monoclinic HfZr3Co4Zn2 [C2] by r²SCAN -> heat of formation -0.3 eV/atom